Calculated properties

1. Sc2AgAl2 (P4/mbm, no. 127), neutral point defect V_Ag, 30-atom cell: HSE06 average DOS within approximately ±0.4 eV of the Fermi level 0.527 states/eV per atom
2. Sr3Cu2O7 (I4/mmm, no. 139), point defect Ca_Sr (9-fold site), 1 in 12: r2SCAN a-axis lattice constant 3.844 Å, cell parameter along the c axis 19.72 Å, average nearest-neighbor distance at the 9-coordinate dopant site 2.574 Å, change in cell volume per atom -0.802 %
3. (001) LiCaAs surface (Pnma, no. 62), 11.8 Å film: MS0 (remark: doubtful: it includes the strain energy of another functional's geometry) surface energy γ 0.86 J/m^2
4. TiFeSi (Pnma, no. 62), neutral point defect V_Si, 24-atom cell: r2SCAN mean outward NN displacement Δr around the defect -0.127 Å, maximum displacement of a host atom from its unrelaxed position 0.382 Å
5. (010) KAuCl2 surface (C2/m, no. 12), 14.8 Å film: r²SCAN+SOC calculated Eg (direct) 3.643 eV
6. In3Ga3Se4Te2 (Cm, no. 8): HSE06@PBE calculated VBM–CBM gap 1.11 eV
7. Zr3GeN (Cmcm, no. 63), point defect O_N, 1 in 6: r2SCAN substitution energy E_sub -1.67 eV
8. Hf5Fe2Au (I4/mcm, no. 140), neutral point defect Fe_Au, 32-atom cell: r2SCAN mean outward NN displacement Δr around the defect -0.100 Å, maximum displacement of a host atom from its unrelaxed position 0.102 Å
9. Pd7Cu4Ga (P-3m1): PET-OMAD-S (machine-learned potential) lowest Γ-point phonon frequency excluding acoustic modes (imaginary reported as negative) 58.26 cm^-1
10. Ag3VS3Se (R3m, no. 160), neutral vanadium self-interstitial, 32-atom cell: HSE06 (remark: doubtful) calculated largest energy gap near the Fermi level 0.938 eV
11. LiLa2FeO6 (R-3, no. 148), point defect K_La, 1 in 8: r²SCAN+rVV10 (remark: not the ground state) calculated largest energy gap near the Fermi level 1.151 eV, calculated energy gap between occupied and unoccupied states 0.000 eV
12. TaW3Se6Te2 (P3m1), Cl substituting for Se (site 6 of 6), 1 in 18: r²SCAN+D3(BJ) (remark: doubtful) average DOS within approximately ±0.4 eV of the Fermi level 0.348 states/eV per atom
13. (10-10) Ta2RuN3 surface (P-62m, no. 189), 8.9 Å film: mBEEF (remark: doubtful: it includes the strain energy of another functional's geometry) surface energy γ 2.82 J/m^2
14. Cs2CaCl2I2 (I4/mmm, no. 139): GAM harmonic average of the effective mass of holes over crystal directions 1.270 m₀
15. Li7AuN2 (Cmmm, no. 65), neutral point defect V_Li (12-fold site), 40-atom cell, from the pure elements: optB86b-vdW (remark: doubtful: it includes the strain energy of another functional's geometry) E_f 2.80 eV
16. (110) α-NaVO3 surface, 13.8 Å film: HISS electron affinity χ 3.49 eV